DFT results

Formula & Space group & Case & Theory & Remark & Result & experiment \\
\hline
orthorhombic La₂Cu₂O₅ & Pbam, no. 55 & Zr_Cu center, on 1 of 8 sublattice sites & HSE06 hybrid DFT & - & mean density of states in a window of roughly ±0.4 eV centred on E_F 0.154 states/eV per atom & - \\
orthorhombic YZn₂Ge₂ & Cmcm, no. 63 & - & SG4 & - & mean density of states in a window of roughly ±0.2 eV centred on E_F 0.309 states/eV per atom & - \\
D022 NbPd₃ & I4/mmm, no. 139 & Ge_Pd center (site 1 of 2), 16.7% Ge substitution & r2SCAN meta-GGA & - & mean density of states in a window of roughly ±0.4 eV centred on E_F 0.588 states/eV per atom & - \\
orthorhombic MoSnSe₄ & Pmmn, no. 59 & - & r²SCAN+rVV10 & - & mean density of states in a window of roughly ±0.4 eV centred on E_F 0.441 states/eV per atom & - \\
tetragonal ordered In₀.₆Ga₀.₄Sb(100) surface & I4̄m2, no. 119 & 9.0 Å thin film & r2SCAN meta-GGA & - & ⟨d_NN⟩ 2.727 Å; extent of the slab's atomic coordinates along the surface normal 7.462 Å; minimum nearest-neighbour distance 2.640 Å & - \\
monoclinic LuSc₃C₂F₄ & Cm, no. 8 & - & DFT (PBEsol) & doubtful & hole conductivity effective mass (directional harmonic mean) 1.012 m₀ & - \\
tetragonal SrMnPdAs₂(100) surface & I4̄m2, no. 119 & 6.2 Å thin film & PBEsol+DMFT & - & calculated bandgap 0.00 eV & - \\
monoclinic ordered Sn₀.₄Ge₀.₆Se₀.₈Te₀.₂(010) surface & Cm, no. 8 & 4.1 Å thin film & DFT (PBEsol) & - & surface energy per unit area 0.26 J m-2 & - \\
trigonal ordered W₀.₇₅Mo₀.₂₅S₀.₅SeTe₀.₅ & P3m1, no. 156 & P_Se center (site 3 of 4), on 1 of 12 sublattice sites & EV93 & - & calculated highest occupied to lowest unoccupied eigenvalue gap 0.000 eV & - \\
cubic ScMnFe₄ & F4̄3m, no. 216 & - & SCAN+rVV10 & - & enthalpy of formation -0.03 eV atom⁻¹ & - \\
monoclinic Sr₆Sn₂O & P2₁/c, no. 14 & neutral V_Sn center, 36-atom supercell, referenced to the pure elements & MACE-MPA-0+D3(BJ) (machine-learned potential) & - & formation energy 3.55 eV & - \\
Heusler MnCo₂Si & - & - & DFT (PBEsol) & - & mean density of states in a window of roughly ±0.4 eV centred on E_F 0.383 states/eV per atom; spin polarisation in the vicinity of the Fermi level 61.60 %; largest atomic spin magnetic moment 2.934 Bohr magnetons & ordered moment 3.6 μB (L21, for Mn) \\
orthorhombic CdSnBiSb & I2₁2₁2₁, no. 24 & - & r2SCAN meta-GGA & - & enthalpy of formation -0.02 eV atom⁻¹ & - \\
hexagonal ordered ScTe₀.₅S₀.₅(112̄0) surface & P6₃/mmc, no. 194 & 9.5 Å thin film & MACE-MPA-0 (machine-learned potential) & - & surface energy per unit area 0.78 J m-2 & - \\
monoclinic In₂Ga₅Sb₇ & Cm, no. 8 & - & r2SCAN meta-GGA & - & lattice parameter a 7.665 Å; lattice parameter b 4.418 Å; lattice parameter c 25.50 Å & - \\
trigonal ordered MoVS₂.₅Te₁.₅ & P3m1, no. 156 & I_Te center (site 1 of 3), on 1 of 9 sublattice sites & r2SCAN meta-GGA & - & mean density of states in a window of roughly ±0.4 eV centred on E_F 0.353 states/eV per atom; spin polarisation in the vicinity of the Fermi level 0.51 %; net spin magnetic moment per cell 6.254 Bohr magnetons; largest atomic spin magnetic moment 1.205 Bohr magnetons & - \\